Computed values

CeSnO4 (P4/nmm), 2/2 SL; HSE06 hybrid DFT; m_h* (harmonic average over directions) 1.223 mₑ
Li4CuNCl2 (Immm); DFT (PBEsol); m_h* (harmonic average over directions) 1.020 mₑ; modulus of rigidity (Hill average) 22.88 GPa; VRH Young's modulus 57.79 GPa; highest zone-center phonon frequency of the computed cell 817.6 1/cm; Poisson's ratio (Voigt–Reuss–Hill average) 0.263; polycrystalline P-wave velocity 5.458 km s⁻¹
Mg4TeO7 (R3); r2SCAN meta-GGA (remark: doubtful); m_h* (harmonic average over directions) 2.674 mₑ
ordered Rb2S0.5Se0.5 (R-3m); r2SCAN-L (remark: doubtful); m_h* (harmonic average over directions) 3.091 mₑ
ordered Mg0.8Zn0.2S (R3m); r2SCAN+D4; m_h* (harmonic average over directions) 0.679 mₑ
K2TlBiI4Br2 (P1); r2SCAN meta-GGA; m_h* (harmonic average over directions) 0.452 mₑ
Ga3AlSbAs3 (Pmm2); r2SCAN meta-GGA (remark: doubtful); m_h* (harmonic average over directions) 0.139 mₑ
RbBrF2 (R-3m); r2SCAN meta-GGA; m_h* (harmonic average over directions) 2.879 mₑ
ordered RbIBr0.5Cl0.5 (Cm), 1/1 SL; r2SCAN+D3(BJ) (remark: doubtful); m_h* (harmonic average over directions) 2.354 mₑ
K2ThCl4IBr (Cm); DFT (PBEsol) (remark: doubtful: two programs disagree under PBEsol); m_h* (harmonic average over directions) 7.861 mₑ
Sb2GeO5 (Cmc2_1); DFT (PBEsol); m_h* (harmonic average over directions) 2.373 mₑ; modulus of rigidity (Hill average) 32.75 GPa; VRH Young's modulus 83.81 GPa; highest zone-center phonon frequency of the computed cell 855.2 1/cm; Poisson's ratio (Voigt–Reuss–Hill average) 0.279; polycrystalline P-wave velocity 4.282 km s⁻¹
MgAl2Se4 (P-42m); DFT-LDA (remark: doubtful); m_h* (harmonic average over directions) 0.836 mₑ
LaYCu2O4 (P-3m1), 1/1 SL; rev-vdW-DF2 (remark: doubtful); m_h* (harmonic average over directions) 2.535 mₑ
ordered YOI0.5Br0.5 (C2/m); rVV10; m_h* (harmonic average over directions) 0.791 mₑ; highest zone-center phonon frequency of the computed cell 494.4 1/cm; E_mix (ref. YOBr and YOI, both R-3m) -2.838 meV per atom
CsInS2 (R-3m); WC (remark: doubtful); m_h* (harmonic average over directions) 0.685 mₑ
BaMg2Bi2 (I4/mmm); MVS; m_h* (harmonic average over directions) 0.349 mₑ